Simulation summary

compound & case & method & quadrupole coupling eQVzz/h of ²⁵Mg [MHz] & field-gradient asymmetry η & net spin on the atom (in its Voronoi cell) [electrons] & net s spin on the atom (in its PAW sphere) [electrons] & net p spin on the atom (in its PAW sphere) [electrons] & net d spin on the atom (in its PAW sphere) [electrons] \\
\hline
B1 MgO & P$_{O}$ defect, charge +1, spin 1, about D3d symmetry, nucleus: Mg with 5 O at 1.93 to 2.15 Å and 1 P at 2.35 Å, 2.35 Å from the atom with the most spin, mean of 6 alike & DFT-HSE06 & -7.26 & 0.01 & 0.040 & 0.002 & 0.005 & 0.004 \\